{"formula": "rhombohedral C2Nb3PbS2", "sg": "R-3m", "xc": "DFT-r2SCAN", "magnetic moment [μB per atom]": 0.00}
{"formula": "tetragonal Ba2O9STa7", "sg": "P4/nmm", "xc": "DFT-r2SCAN", "magnetic moment [μB per atom]": 0.00}